First-principles data

TiCl4 adsorbed on Si-terminated TiSi(210) (axes b < c < a)
functional: r2SCAN+rVV10//rev-vdW-DF2
remark: the same calculation in rev-vdW-DF2 missed its lab check on binding energies
harmonic free energy of adsorption at 10 Pa (200 °C): -1.10 eV
harmonic free energy of adsorption at 10 Pa (300 °C): -0.83 eV
harmonic free energy of adsorption at 10 Pa (400 °C): -0.57 eV

SiH3Cl adsorbed on the Si-terminated (112) surface of tetragonal WSi2
functional: rev-vdW-DF2
remark: this method missed its lab check on binding energies
harmonic free energy of adsorption at 10 Pa (200 °C): 0.74 eV
harmonic free energy of adsorption at 10 Pa (300 °C): 0.95 eV
harmonic free energy of adsorption at 10 Pa (400 °C): 1.16 eV

Al(Me-amd)(CH3)2 adsorbed on Al-terminated θ-CuAl2(001), Me-amd: N,N'-dimethylacetamidinate
functional: r2SCAN+rVV10//rev-vdW-DF2
remark: the same calculation in rev-vdW-DF2 missed its lab check on binding energies; some starts fell apart, so it may be short-lived
harmonic free energy of adsorption at 10 Pa (200 °C): -0.27 eV
harmonic free energy of adsorption at 10 Pa (300 °C): 0.08 eV
harmonic free energy of adsorption at 10 Pa (400 °C): 0.44 eV

Si(CH3)3(OH)(ads) on Mo(110)
functional: rev-vdW-DF2
remark: this method missed its lab check on binding energies
harmonic free energy of adsorption at 10 Pa (200 °C): 0.24 eV
harmonic free energy of adsorption at 10 Pa (300 °C): 0.49 eV
harmonic free energy of adsorption at 10 Pa (400 °C): 0.74 eV

O3(ads) on Pt(111)
functional: RPBE//rev-vdW-DF2
remark: the same calculation in rev-vdW-DF2 missed its lab check on binding energies
harmonic free energy of adsorption at 10 Pa (200 °C): 0.21 eV
harmonic free energy of adsorption at 10 Pa (300 °C): 0.46 eV
harmonic free energy of adsorption at 10 Pa (400 °C): 0.70 eV

F adatom on Si-terminated PtSi(011) (b < a < c setting)
functional: RPBE//rev-vdW-DF2
remark: the same calculation in rev-vdW-DF2 missed its lab check on binding energies
harmonic free energy of adsorption at 10 Pa (200 °C): -4.27 eV
harmonic free energy of adsorption at 10 Pa (300 °C): -4.06 eV
harmonic free energy of adsorption at 10 Pa (400 °C): -3.86 eV

Al(C2H5)2(acac) adsorbed on Al/Ir-terminated IrAl(110), acac: acetylacetonate
functional: rev-vdW-DF2
remark: this method missed its lab check on binding energies; a bond is so stretched that an adsorbate may be little more than its pieces
harmonic free energy of adsorption at 10 Pa (200 °C): -0.18 eV
harmonic free energy of adsorption at 10 Pa (300 °C): 0.20 eV
harmonic free energy of adsorption at 10 Pa (400 °C): 0.58 eV

CH3CCH adsorbed on Si-terminated CoSi2(111)
functional: RPBE//rev-vdW-DF2
remark: the same calculation in rev-vdW-DF2 missed its lab check on binding energies
harmonic free energy of adsorption at 10 Pa (200 °C): -0.14 eV
harmonic free energy of adsorption at 10 Pa (300 °C): 0.14 eV
harmonic free energy of adsorption at 10 Pa (400 °C): 0.41 eV

CH3CCH adsorbed on the Hf/N-terminated HfN(100) surface
functional: RPBE//rev-vdW-DF2
remark: the same calculation in rev-vdW-DF2 missed its lab check on binding energies; the program warned about an electronic state
harmonic free energy of adsorption at 10 Pa (200 °C): 0.02 eV
harmonic free energy of adsorption at 10 Pa (300 °C): 0.28 eV
harmonic free energy of adsorption at 10 Pa (400 °C): 0.52 eV

Al(C2H5)2F adsorbed on the Al/Ni-terminated NiAl(110) surface
functional: r2SCAN+rVV10//rev-vdW-DF2
remark: the same calculation in rev-vdW-DF2 missed its lab check on binding energies
harmonic free energy of adsorption at 10 Pa (200 °C): -0.30 eV
harmonic free energy of adsorption at 10 Pa (300 °C): -0.02 eV
harmonic free energy of adsorption at 10 Pa (400 °C): 0.26 eV

CH3F(ads) on Cu(111)
functional: r2SCAN+rVV10//rev-vdW-DF2
remark: the same calculation in rev-vdW-DF2 missed its lab check on binding energies
harmonic free energy of adsorption at 10 Pa (200 °C): 0.70 eV
harmonic free energy of adsorption at 10 Pa (300 °C): 0.89 eV
harmonic free energy of adsorption at 10 Pa (400 °C): 1.07 eV

ZrBr3 adsorbed on Si-terminated ZrSi2(021) (axes c < a < b)
functional: RPBE//rev-vdW-DF2
remark: the same calculation in rev-vdW-DF2 missed its lab check on binding energies
harmonic free energy of adsorption at 10 Pa (200 °C): -0.59 eV
harmonic free energy of adsorption at 10 Pa (300 °C): -0.30 eV
harmonic free energy of adsorption at 10 Pa (400 °C): -0.01 eV

AlCl3 adsorbed on the Al/Co-terminated CoAl(110) surface
functional: optB88-vdW//rev-vdW-DF2
remark: the same calculation in rev-vdW-DF2 missed its lab check on binding energies; some starts fell apart, so it may be short-lived
harmonic free energy of adsorption at 10 Pa (200 °C): -0.73 eV
harmonic free energy of adsorption at 10 Pa (300 °C): -0.49 eV
harmonic free energy of adsorption at 10 Pa (400 °C): -0.25 eV

dmbd adsorbed on Ru/Si-terminated CsCl-type RuSi(110), dmbd: 2,3-dimethylbutadiene
functional: rev-vdW-DF2
remark: this method missed its lab check on binding energies
harmonic free energy of adsorption at 10 Pa (200 °C): -0.06 eV
harmonic free energy of adsorption at 10 Pa (300 °C): 0.24 eV
harmonic free energy of adsorption at 10 Pa (400 °C): 0.54 eV

CHICO adsorbed on Ru(0001)
functional: rev-vdW-DF2
remark: this method missed its lab check on binding energies; some starts fell apart, so it may be short-lived
harmonic free energy of adsorption at 10 Pa (200 °C): -1.89 eV
harmonic free energy of adsorption at 10 Pa (300 °C): -1.60 eV
harmonic free energy of adsorption at 10 Pa (400 °C): -1.31 eV

CH2NH/Al3Ta(110) (Al-terminated)
functional: optB88-vdW//rev-vdW-DF2
remark: the same calculation in rev-vdW-DF2 missed its lab check on binding energies
harmonic free energy of adsorption at 10 Pa (200 °C): -0.23 eV
harmonic free energy of adsorption at 10 Pa (300 °C): 0.05 eV
harmonic free energy of adsorption at 10 Pa (400 °C): 0.32 eV

tmeda adsorbed on Ni(111), tmeda: tetramethylethylenediamine
functional: optB88-vdW//rev-vdW-DF2
remark: the same calculation in rev-vdW-DF2 missed its lab check on binding energies
harmonic free energy of adsorption at 10 Pa (200 °C): -0.22 eV
harmonic free energy of adsorption at 10 Pa (300 °C): 0.08 eV
harmonic free energy of adsorption at 10 Pa (400 °C): 0.38 eV

Si3H8/MoSi2(110) (tetragonal phase, Mo/Si-terminated)
functional: RPBE//rev-vdW-DF2
remark: the same calculation in rev-vdW-DF2 missed its lab check on binding energies; an adsorbate has partly split
harmonic free energy of adsorption at 10 Pa (200 °C): -0.39 eV
harmonic free energy of adsorption at 10 Pa (300 °C): -0.08 eV
harmonic free energy of adsorption at 10 Pa (400 °C): 0.22 eV

CH2NH adsorbed on Al/Sc-terminated Al3Sc(111)
functional: RPBE//rev-vdW-DF2
remark: the same calculation in rev-vdW-DF2 missed its lab check on binding energies
harmonic free energy of adsorption at 10 Pa (200 °C): 0.00 eV
harmonic free energy of adsorption at 10 Pa (300 °C): 0.27 eV
harmonic free energy of adsorption at 10 Pa (400 °C): 0.53 eV

TaF5 adsorbed on the N-terminated (10-11) surface of ε-TaN
functional: RPBE//rev-vdW-DF2
remark: the same calculation in rev-vdW-DF2 missed its lab check on binding energies; some starts fell apart, so it may be short-lived
harmonic free energy of adsorption at 10 Pa (200 °C): -0.61 eV
harmonic free energy of adsorption at 10 Pa (300 °C): -0.32 eV
harmonic free energy of adsorption at 10 Pa (400 °C): -0.04 eV

C6H6(ads) on W(110)
functional: rev-vdW-DF2
remark: this method missed its lab check on binding energies
harmonic free energy of adsorption at 10 Pa (200 °C): -1.35 eV
harmonic free energy of adsorption at 10 Pa (300 °C): -1.09 eV
harmonic free energy of adsorption at 10 Pa (400 °C): -0.84 eV

C6H6 adsorbed on the N/Ti-terminated TiN(100) surface
functional: r2SCAN+rVV10//rev-vdW-DF2
remark: the same calculation in rev-vdW-DF2 missed its lab check on binding energies
harmonic free energy of adsorption at 10 Pa (200 °C): 0.34 eV
harmonic free energy of adsorption at 10 Pa (300 °C): 0.56 eV
harmonic free energy of adsorption at 10 Pa (400 °C): 0.78 eV

atomic Cl adsorbed on Al-terminated Al3Ti(110)
functional: rev-vdW-DF2
remark: this method missed its lab check on binding energies
harmonic free energy of adsorption at 10 Pa (200 °C): -2.73 eV
harmonic free energy of adsorption at 10 Pa (300 °C): -2.53 eV
harmonic free energy of adsorption at 10 Pa (400 °C): -2.33 eV

surface-bound H2O on (210)-oriented HfSi (silicon termination, axial lengths b < c < a)
functional: r2SCAN+rVV10//rev-vdW-DF2
remark: the same calculation in rev-vdW-DF2 missed its lab check on binding energies
harmonic free energy of adsorption at 10 Pa (200 °C): 0.00 eV
harmonic free energy of adsorption at 10 Pa (300 °C): 0.21 eV
harmonic free energy of adsorption at 10 Pa (400 °C): 0.42 eV